DFT results

α-quartz SiO2 (P3_221, No. 154), interstitial Fe, total magnetic moment 3 μB for q = +1 and 4 μB for q = 0, metastable configuration at q = +1
functional: hybrid DFT (HSE06)
remark: one vibration describes it poorly; from an extrapolated curve; such values missed their lab check
Huang Rhys factor (charge 0, from the geometry of charge +1): 110